First-principles data

r2SCAN+SOC predicts that SnHf2 (I4/mmm, tetragonal) (remark: doubtful: the average over energy may be far from the value at the Fermi level itself, and can even change the other way) has a density of states within about 0.2 eV of the Fermi level of 0.498 states/eV per atom.

BEEF-vdW predicts that Nb2Ni2In (P4/mbm) has a density of states within about 0.2 eV of the Fermi level of 0.923 states/eV per atom.

vdW-DF-cx gives Al4CuNi5 (P4/mmm, tetragonal) (on the lattice of Ni5CuGa4) a density of states within about 0.2 eV of the Fermi level of 0.466 states/eV per atom.

GGA-PBEsol predicts that Au4TeO5 (I4mm, tetragonal) has a density of states within about 0.2 eV of the Fermi level of 0.256 states/eV per atom.